DFT results

Within r2SCAN+rVV10, Cs3TaTe2S2 (Pnma) is found to have a calculated density of 4.46 g/cm³, a decomposition energy (negative if stable) of 31 meV per atom and a cohesive energy of the solid of 3.99 eV atom⁻¹.

Be₂AlVO₆ (Cm) was studied in r²SCAN, where its calculated density equals 3.77 g/cm³, its decomposition energy (negative if stable) equals 153 meV per atom and its cohesive energy of the solid equals 6.04 eV atom⁻¹.

CsSiCl3 (R3m) was studied in r2SCAN+rVV10, where its calculated density equals 2.85 g/cm³, its decomposition energy (negative if stable) equals 182 meV per atom and its cohesive energy of the solid equals 3.42 eV atom⁻¹.

Within r2SCAN+U, Tl₂Mo₄O₁₃ (R3) is found to have a calculated density of 5.21 g/cm³.

Within r²SCAN, Heusler LaAu₂In (Fm3̄m) is found to have a calculated density of 11.52 g/cm³, a cohesive energy of the solid of 4.06 eV atom⁻¹ and a density of states at the Fermi level of 0.443 per eV per atom.

Within r²SCAN, PrFeO₄ (P2₁/c) is found to have a calculated density of 6.22 g/cm³.

Sc₂Hg₂O (Fd3̄m) was studied in PBEsol, where its calculated density equals 8.73 g/cm³, its decomposition energy (negative if stable) equals 91 meV per atom and its density of states at the Fermi level equals 0.51 per eV per atom.

Within r2SCAN+U, SrCaV₄O₈ (C2) is found to have a calculated density of 4.99 g/cm³ and a decomposition energy (negative if stable) of 21 meV per atom.

Within r2SCAN+rVV10, RhIrSe3 (P21/c) is found to have a calculated density of 9.72 g/cm³, a decomposition energy (negative if stable) of 17 meV per atom and a cohesive energy of the solid of 4.74 eV atom⁻¹.

As measured, MgTe (P63mc) has a density of 3.86 g/cm³ (hexagonal). As measured, MgTe (phase not stated) has a cohesive energy of 2.86 eV per atom (heats of formation). Within r²SCAN, wurtzite MgTe (P6₃mc) is found to have a calculated density of 3.73 g/cm³, a decomposition energy (negative if stable) of -526 meV per atom and a cohesive energy of the solid of 3.05 eV atom⁻¹.

Within r²SCAN, NaW₂SbO₈ (P1) is found to have a calculated density of 6.47 g/cm³, a decomposition energy (negative if stable) of 44 meV per atom and a cohesive energy of the solid of 5.63 eV atom⁻¹.

In the lab, Au (Fm-3m) shows a cohesive energy of 368 kJ/mol (heat of sublimation). In the lab, Au (fc cubic, Fm-3m) shows a density of 19.3 g/cm³ (293 K). Within r²SCAN, Au (P3̄) is found to have a calculated density of 18.56 g/cm³, a decomposition energy (negative if stable) of 19 meV per atom, a cohesive energy of the solid of 3.40 eV atom⁻¹ and a density of states at the Fermi level of 0.27 per eV per atom.

Within r2SCAN+rVV10, InSe2 (C2/m) is found to have a calculated density of 5.78 g/cm³, a decomposition energy (negative if stable) of 49 meV per atom and a cohesive energy of the solid of 3.20 eV atom⁻¹.

BaNiO2 (Cmcm) was studied in r2SCAN+U, where its calculated density equals 6.03 g/cm³ and its decomposition energy (negative if stable) equals 22 meV per atom.

Within r²SCAN, YWC₂ (Pnma) is found to have a calculated density of 9.46 g/cm³, a decomposition energy (negative if stable) of 6 meV per atom, a cohesive energy of the solid of 7.21 eV atom⁻¹ and a density of states at the Fermi level of 0.28 per eV per atom.

HfTaN (P3m1) was studied in r²SCAN, where its calculated density equals 14.50 g/cm³, its decomposition energy (negative if stable) equals 78 meV per atom, its cohesive energy of the solid equals 7.57 eV atom⁻¹ and its density of states at the Fermi level equals 0.20 per eV per atom.